low quartz (SiO₂), C–H complex (C_O–Hᵢ), charge 0, C1 symmetry, local vibrational mode: the highest of 2, mainly a stretch of C-H by DFT-r2SCAN => harmonic wavenumber 3182 cm-1, harmonic wavenumber (D in place of the defect's H) 2334 cm-1, harmonic wavenumber (¹³C in place of ¹²C at the defect's C) 3173 cm-1
the gas-phase reaction TiCl3(NMe2) → TiCl3 + NMe2 by ωB97M(2)//PBE0-D3(BJ) (remark: not checked against measurements) => bond dissociation enthalpy at 298 K 316.2 kJ/mol
a-HfO₂ with a surface OH coverage of 6.7 per nm², reaction MoO2Cl2 → MoO2Cl* + Cl* at a full inhibitor layer of butylphosphonic acid (bound by BuPO3H2 + OH* → PC4H10O3* + H2O; 3.3 per nm²), less one molecule per cell,, 1.19 nm² cell, gas at 10 Pa by transition-state theory on rev-vdW-DF2//r2SCAN+rVV10 (remark: not checked against measurements; one patch of a glass that a learned potential made; the product can fall back, so it assumes a further step that takes 1 s; with estimated vibrations) => log10 of the net rate per site in s⁻¹, ignoring competing reactions (250 °C) -6.2, log10 of the net rate per site in s⁻¹, ignoring competing reactions (400 °C) -7.9, log10 of the net rate per site in s⁻¹, ignoring competing reactions (550 °C) -9.0
one Ag atom on free-standing monolayer 1H-MoSe2 with one Se vacancy in the upper face, at the transition state for passing through by r2SCAN+rVV10 => deformation energy of the sheet 4.65 eV
gas-phase reaction AuCl(SMe2) → AuCl + Me2S by r2SCAN-D4//PBE0-D3(BJ) (remark: this method missed its lab check) => bond dissociation enthalpy at 298 K 230.5 kJ/mol
H penetration TS at TaSi₂(101̄2) (Si-terminated), 1.0 H atoms/nm², between its most stable site on the surface and that up to 2.15 Å deep by rev-vdW-DF2 => height of H above the clean surface's top atoms -0.87 Å, distance from H to the nearest Si 1.61 Å, Bader charge of H -0.59 e
Rh(acac)2* on Rh(111) with 23.5 B* per nm², 1.57 nm² cell, acac: acetylacetonate by optB88-vdW//rev-vdW-DF2 (remark: the same calculation in rev-vdW-DF2 missed its lab check on clean surfaces; the surface itself rearranges; the layer rearranges into a higher form than its reference, and a lower one may exist; the layer has a lower arrangement that the search missed; the search may have missed a lower arrangement of the layer; it binds differently on the clean surface) => change in adsorption energy from the clean surface (positive if weaker) -1.49 eV
phosphosilicate glass (PSG) with P:Si = 1:8 (Si₃₂P₄O₇₄ model), reaction P-O + HCl → P-Cl + H-O of one molecule with one P-O bond, mean over 3 typical bonds by PBE0-D3(BJ) on r2SCAN+rVV10 geometries (remark: barely checked against measurements; the glass is a bond-switching model; probably about 0.2 eV too low, to judge by coupled cluster on molecules; at some sites a higher saddle may lie on the way) => transition-state energy (relative to the free gas and the empty glass) 2.27 eV, activation barrier (from the molecule's lowest state beside the bond) 2.71 eV
cleavage of the Ge–Ge bond in Ge(GeH₃)₂F-GeH₃ (Ge cluster model) by F⁻ in aqueous solution, 3 further explicit waters, etchant at 1 mol/L, associative path by r2SCAN-D4/SMD//B3LYP-D4 (remark: this method missed its lab check; the change with temperature is unreliable; ωB97M-V's barriers for Ge and SiGe are far above those from measured etch rates) => log10 of the Eyring rate per bond in s⁻¹ (80 °C, 1 mol/L of etchant) -6.3
a-InGaZnO₄ at a low density of 5.53 g/cm³, Ga atom (bonded to 4 O; 2.50 Å from the defect) at interstitial H (charge +1; as a hydroxyl; nearest metals Zn at 2.3 Å, Ga at 2.5 Å, In at 2.6 Å, Zn at 2.8 Å and In at 2.9 Å) by DFT-r2SCAN (remark: such values missed their lab check; a learned potential made the glass) => quadrupole coupling C_Q of ⁷¹Ga 7.1 MHz, field-gradient asymmetry η 0.69
the reaction CH3I* → CH3* + I* on Mo/N-terminated β-Mo2N(001) by RPBE//rev-vdW-DF2 (remark: not checked against measurements) => reaction energy (each species adsorbed separately) -1.66 eV
amorphous In-Ga-Zn oxide (In:Ga:Zn = 5:1:3), O atom (bonded to 2 In and 2 Zn; 3.45 Å from the defect) at interstitial H (charge -1; as H on metal; nearest metals Zn at 1.7 Å, In at 1.8 Å, Zn at 2.6 Å, Zn at 3.1 Å and Ga at 3.2 Å) by DFT-r2SCAN (remark: such values missed their lab check; a learned potential made the glass; usually not the lowest form at this charge) => quadrupole coupling C_Q of ¹⁷O 3.19 MHz, field-gradient asymmetry η 0.36